We ran PBEsol on an O atom occupying a N lattice site (O_N) (next to 3 Nb and 3 Ta) in TaNb2CN2 (space group P-6m2) (substitution level 1/16) and found that its DOS within ~0.4 eV of E_F is 0.312 states/eV per atom.
When Y3Ni2Si2 (space group Immm) is calculated with optPBE-vdW, the DOS within ~0.2 eV of E_F is 0.761 states/eV per atom.
We ran rev-vdW-DF2 on a neutral vacant Se site (Vac_Se) (3-fold site) in Sb4Se3 (space group R-3m) (28-atom cell, Se-rich growth conditions) and found that its formation enthalpy is 1.75 eV.
We ran HISS on Hf4O (110) (space group Fdd2) (d_slab = 14.9 Å) (remark: doubtful: it includes the strain energy of another functional's geometry) and found that its surface energy σ is 2.38 J/m2.
We ran r2SCAN+D3(BJ) on the (100) surface of Mg2Zn3S4Se (space group I-4m2) (3.9 Å film) and found that its EA is 3.16 eV.
We ran r²SCAN on layered LiMoO2 (10-10) (space group R-3m) (d_slab = 8.0 Å) and found that its avg. NN distance r_NN is 1.950 Å, its film thickness measured between the outermost atomic centers is 7.694 Å and its smallest interatomic separation is 1.738 Å.
When TiNbMo2 (space group F-43m) is calculated with r2SCAN+SOC, the DOS within ~0.4 eV of E_F is 1.098 states/eV per atom.
We ran r²SCAN on V2RhC (11-20) (space group R3m) (d_slab = 8.5 Å) and found that its DOS within ~0.2 eV of E_F is 0.843 states/eV per atom.
When CaO2 (010) (space group Pna2_1) (d_slab = 3.6 Å) is calculated with r²SCAN, the surface energy σ is 1.05 J/m2.
We ran PBEsol on a Co atom occupying an Al lattice site (Co_Al) (next to 3 C) in Al6C3N2 (space group R-3m) (substitution level 1/18) (remark: doubtful: the moment doesn't fit the electron count, so bands are partly filled on this k-mesh) and found that its calculated largest E_g near the Fermi energy is 0.259 eV and its calculated HOMO-LUMO gap is 0.000 eV.
We ran r2SCAN+SOC on BaSb3 (space group C2/m) and found that its DOS within ~0.4 eV of E_F is 0.160 states/eV per atom.
When MgCd3STe3 (11-20) (space group R3m) (d_slab = 6.7 Å) is calculated with HSE06, the EA is 3.50 eV.
We ran r²SCAN on YSc2S3 (11-20) (space group P-3m1) (d_slab = 3.7 Å) and found that its work function φ is 2.80 eV.
We ran HSE06 on ordered Mg0.5Cd0.5Te (010) (space group Cm) (d_slab = 9.2 Å) and found that its surface energy σ is 0.28 J/m2.
We ran HSE06 on a neutral vacant Cu site (Vac_Cu) in CsSc3Cu2Te6 (space group C2/m) (36-atom supercell) and found that its calculated largest E_g near the Fermi energy is 0.810 eV and its calculated HOMO-LUMO gap is 0.000 eV.
We ran PBEsol on neutral O in an interstitial position (O_i) in ZnAt2 (space group I-42d) (30-atom cell, Zn-rich growth conditions) and found that its formation enthalpy is -0.22 eV.